Calculated properties

According to r2SCAN+rVV10, a surface Mo atom (bonded to O, H and 10 Mo, and to F of the adsorbate; 1.2 Å below the adsorbate-free surface's top heavy atom) beside reacted HF (split into F (on Mo) and H (on Mo)) on Mo(110) surface with a 1/2 ML (2×1) oxygen overlayer in threefold sites (coverage 0.89 per nm²) (remark: other products may be lower) has a Mo–O bond length of 1.98 angstrom, a Mo–H bond length of 2.08 angstrom, a shortest Mo-Mo bond distance of 2.63 angstrom, a length of the longest molybdenum–molybdenum bond of 3.20 angstrom and a Mo–F(ads) bond length of 2.29 angstrom.